Simulation summary

Q: What does DFT-HSE06 give for Ar_i in BiSbTe3 [P2/m, #10] (ordered alloy) (remark: a lower state may be missing; this method missed its lab check)?
A: The only stable charge state is 0.00 e.

Q: What does DFT-HSE06 give for S_Se in ZnMgSe2 [P-4m2, #115] (ordered alloy)?
A: The only stable charge state is 0.00 e.